rev-vdW-DF2 predicts that the reaction Ta(C2H5)I4* + H* → TaI4* + C2H6* on Al-terminated Al3Ta(110) (remark: this method puts whole depositions too far uphill) has a reaction energy E_rxn, non-interacting separate adsorbates of -1.61 eV.